DFT results

Rb2Pt3Te4 (R-3m)
functional: DFT-r2SCAN
density: 6.66 g/cm³
energy above competing phases: 33 meV/atom
cohesive energy: 3.77 eV/atom

TlCuO2 (R-3m, rhombohedral)
functional: DFT-r2SCAN
density: 8.15 g/cm³
cohesive energy: 3.57 eV/atom
states at Fermi level: 0.265 per eV per atom